Calculated properties

Task: estimate the HSE06 on r2SCAN geometries result for an In atom (bonded to 6 O; 3.84 Å from the defect) at an O vacancy holding one H (charge -1; as H on metal; the missing O was bonded to 1 Ga and 2 Zn; nearest metals In at 1.6 Å, In at 1.8 Å, Zn at 1.9 Å, Zn at 3.5 Å and In at 3.6 Å) in amorphous indium gallium zinc oxide with an atomic ratio of In:Ga:Zn = 5:1:3 (remark: such values missed their lab check, which had only other elements; a learned potential made the glass; it may ionize in a larger cell; metals trap two of the electrons, and in HSE06 such forms are almost never as stable as charge +1).
Answer: quadrupole coupling C_Q of ¹¹⁵In -215 MHz

Q: What does r2SCAN meta-GGA give for an O atom (bonded to 2 Ga and 1 Zn; 3.72 Å from the defect) at an O vacancy (charge +2; the missing O was bonded to 4 Zn; nearest metals Zn at 2.3 Å, Zn at 2.7 Å, Zn at 2.8 Å, Zn at 3.4 Å and Zn at 3.7 Å) in amorphous Ga-Zn-O with Ga:Zn = 1:5 (remark: such values missed their lab check; a learned potential made the glass)?
A: The quadrupole coupling C_Q of ¹⁷O is 5.21 MHz and the field-gradient asymmetry η is 0.81.

Q: What does PBE0-D3(BJ)//ωB97X-D3(BJ) give for the ion-pair process e⁻ + RuH(CO) → [RuH]⁻ + [CO]⁺ + e⁻ (gas phase) (remark: not checked against measurements)?
A: The thermochemical threshold energy at 0 K is 15.64 eV.

Q: What does ωB97M-V//ωB97X-D3(BJ) give for the gas-phase ligand exchange Rh(cod)Cp + AlCl3 → Rh(cod)Cl + AlCpCl2 (cod: 1,5-cyclooctadiene) (remark: not checked against measurements)?
A: The transition-state enthalpy at 298 K (relative to the separated reactants, singlet path, step 1 of 2) is -13.0 kJ/mol.

Q: What does r2SCAN ΔSCF on r2SCAN+rVV10 geometries give for a surface S atom (bonded to 4 Zn; 3.8 Å below the surface's top heavy atom) of zinc-blende ZnS(110), with one H2S for each top Zn, a third of them split into SH and H (remark: its lab check passed, but had no case like this; the surface is metastable, as it has a lower form)?
A: The core-level S 2p3/2 binding energy (from the vacuum level, calibrated to one measured line) is 166.49 eV, the core-level S 2p3/2 binding-energy shift (relative to the substrate's own line) is 0.12 eV, the initial-state part of the S 2p3/2 shift (relative to the substrate's own line) is 0.05 eV and the final-state (screening) part of the S 2p3/2 shift (relative to the substrate's own line) is 0.07 eV.

Task: estimate the rev-vdW-DF2//r2SCAN+rVV10 result for the reaction Ru(tmm)(CO)3 → C7H5O3Ru* + H* (by C-H scission; Ru(tmm)(CO)3 = tricarbonyl(trimethylenemethane)ruthenium) on bare W(110) (1.13 nm² cell) (remark: not checked against measurements).
Answer: reaction energy (from the separated reactants to the adsorbed products) -5.94 eV

Task: estimate the HSE06 on r2SCAN+rVV10 geometries result for an m-ZrO₂ (001) slab in vacuum (P21/c, 6 cation layers) (substitutional NH on O sites, 2 per side per 27 Å² cell) (remark: not checked against measurements; sensitive to the arrangement of H; the k-mesh can miss a band edge).
Answer: electron affinity (from the bulk band edge, mean of both faces) 1.31 eV

Task: estimate the RPBE result for diffusion of the Re_Mo-V_Mo complex in Mo (path: the lowest for long-range travel) (remark: a rival form or path lies close; the same calculation in PBEsol missed its lab check).
Answer: migration volume (positive if pressure raises the barrier) 0.3 Å³, slope of the migration barrier with tensile biaxial strain in the (110) plane (minimum over orientations) -26 meV/%, slope of the migration barrier with tensile biaxial strain in the (110) plane (maximum over orientations) 16 meV/% and slope of the migration barrier with tensile strain under uniaxial stress along [100] -2 meV/%

Task: estimate the HSE06 on r2SCAN geometries result for a Ga atom (neighbours O at 1.85, 1.87, 1.91 and 1.94 Å; nearest metal Ga at 2.66 Å; 2.3 Å from the defect) at an O vacancy holding one H (charge 0; as H on metal; the missing O was bonded to 2 Ga and 2 Zn; nearest metals Zn at 1.8 Å, Ga at 1.9 Å, Zn at 2.2 Å, Ga at 2.3 Å and Ga at 3.2 Å) in amorphous Ga-Zn-O with Ga:Zn = 5:1 (remark: not checked against measurements; a learned potential made the glass; this method's Ga and In couplings were 30 to 70% too small in two measured radicals; the isotropic part lacks core polarization; this form is never the stable one in HSE06).
Answer: isotropic ⁶⁹Ga hyperfine coupling 439 MHz, principal ⁶⁹Ga hyperfine value (smallest in size) 392 MHz, principal ⁶⁹Ga hyperfine value (middle in size) 398 MHz and principal ⁶⁹Ga hyperfine value (largest in size) 527 MHz

Q: What does r2SCAN-D4//ωB97X-D3(BJ) give for gaseous MoCp2 (name: bis(cyclopentadienyl)molybdenum)?
A: The vertical ionization energy is 5.92 eV and the adiabatic ionization energy is 5.84 eV.

Q: What does r2SCAN+rVV10 give for Y,Ti-codoped polar orthorhombic (Pca2_1) HfO₂ with Y on 6.25% and Ti on 3.12% of the cation sites and compensating vacancies on 1.56% of the O sites (zero stress, single Hf₂₉Y₂TiO₆₃ SQS, single domain, axis 1 ∥ long axis, axis 3 ∥ P (fluorite reference)) (remark: not checked against measurements)?
A: The piezoelectric constant d33 is -1.7 pm/V, the piezoelectric constant d31 is -2.5 pm/V, the piezoelectric constant d32 is -1.8 pm/V, the piezoelectric constant d15 is -1.9 pm/V, the piezoelectric constant d24 is 7.6 pm/V and the piezoelectric constant d33,f of a clamped film (along c) is -3.02 pm/V.

Q: What does transition-state theory on RPBE with r2SCAN+rVV10's prefactor give for a single Ir adatom at an A step (with a square microfacet), with Zn in every second site of its edge, of Ir(111) (remark: the same calculation in r2SCAN+rVV10 missed its lab check on barriers; the adatom is metastable, as it's lower once it enters or rearranges the surface; the added element's arrangement is assumed)?
A: The rate per path of descending the step by a hop (25 °C) is 0.00026 s⁻¹, the rate per path of descending the step by a hop (100 °C) is 0.44 s⁻¹, the rate per path of descending the step by a hop (250 °C) is 2000 s⁻¹ and the rate per path of descending the step by a hop (400 °C) is 220000 s⁻¹.

Task: estimate the r2SCAN with HSE06 band edges result for interstitial Co in zinc-blende BP (F-43m) (with the pure elements as reservoirs) (remark: a lower state may be missing; not checked against measurements).
Answer: formation energy with Fermi level in mid gap 3.29 eV and most stable charge with Fermi level in mid gap 0.00 e

Task: estimate the r2SCAN+rVV10//rev-vdW-DF2 result for the reaction C2H2* → 2 CH* on Si-terminated tetragonal MoSi2(112) precovered with 7.3 Si per nm² (1.24 nm² cell) (remark: not checked against measurements; the surface itself rearranges; the layer rearranges into a lower form than its reference; the search may have missed a lower arrangement of the layer).
Answer: reaction energy (each species adsorbed separately) 0.25 eV

Q: What does r2SCAN meta-GGA give for zinc blende Ga0.75Sc0.25N with Lu on 4.17% of the cation sites (stress-free, one quasi-random Ga34Sc12Lu2N48 cell) (remark: not checked against measurements)?
A: The lattice constant a is 4.619 Å.

Task: estimate the GGA-PBEsol result for Ga₂O₃ (C2/m) (isostructural with β-Ga2O3, b < c < a setting, β = 104°, uniaxial deformation normal to (001) without Poisson relaxation) (remark: past the first instability in r2SCAN).
Answer: true tensile stress (at 11.1% tensile strain) 28.2 GPa, true tensile stress (at 11.7% tensile strain) 28.5 GPa, true tensile stress (at 12% tensile strain) 28.7 GPa, true tensile stress (at 12.4% tensile strain) 27.8 GPa, true tensile stress (at 12.8% tensile strain) 15.8 GPa and true tensile stress (at 13.5% tensile strain) 11.9 GPa